Computed values

* orthorhombic Y2Pt4Al3 (Cmce): r²SCAN average net Bader charge per Y atom 1.80 e, average net Bader charge per Pt atom -2.32 e, average net Bader charge per Al atom 1.89 e
* rhombohedral K8Au6O (R-3): r²SCAN average net Bader charge per K atom 0.78 e, average net Bader charge per Au atom -0.80 e, average net Bader charge per O atom -1.47 e
* tetragonal PrPd2Si2 (I4/mmm): r²SCAN average net Bader charge per Pr atom 1.62 e, average net Bader charge per Pd atom -0.78 e, average net Bader charge per Si atom -0.03 e
* monoclinic Cu2AgAu2Al2 (C2/m): r²SCAN average net Bader charge per Cu atom -0.61 e, average net Bader charge per Ag atom -0.22 e, average net Bader charge per Au atom -1.00 e, average net Bader charge per Al atom 1.72 e
* orthorhombic La2PtZn5 (Cmcm): r²SCAN average net Bader charge per La atom 1.50 e, average net Bader charge per Pt atom -1.54 e, average net Bader charge per Zn atom -0.29 e
* triclinic C10H11Cl4CuN3 (P-1): r2SCAN+rVV10 average net Bader charge per Cu atom 0.97 e, average net Bader charge per C atom 0.31 e, average net Bader charge per N atom -1.35 e, average net Bader charge per H atom 0.23 e, average net Bader charge per Cl atom -0.64 e
* tetragonal La6Rh4Pd (I-42m): r²SCAN average net Bader charge per La atom 1.21 e, average net Bader charge per Rh atom -1.55 e, average net Bader charge per Pd atom -1.04 e
* rhombohedral Bi2NiAlO6 (R3): r2SCAN+U average net Bader charge per Bi atom 2.04 e, average net Bader charge per Ni atom 1.35 e, average net Bader charge per Al atom 2.58 e, average net Bader charge per O atom -1.34 e
* cubic ScHfFe2 (Fm-3m): r²SCAN average net Bader charge per Sc atom 1.41 e, average net Bader charge per Hf atom 1.03 e, average net Bader charge per Fe atom -1.22 e
* triclinic Cu2CoF6 (P-1): r2SCAN+U average net Bader charge per Cu atom 1.42 e, average net Bader charge per Co atom 1.57 e, average net Bader charge per F atom -0.73 e
* trigonal Sc3PdCu8 (P3m1): r²SCAN average net Bader charge per Sc atom 1.56 e, average net Bader charge per Pd atom -0.73 e, average net Bader charge per Cu atom -0.49 e
* monoclinic Y6Si2AsTe3 (C2/m): r2SCAN+rVV10 average net Bader charge per Y atom 1.74 e, average net Bader charge per Si atom -2.14 e, average net Bader charge per As atom -1.92 e, average net Bader charge per Te atom -1.41 e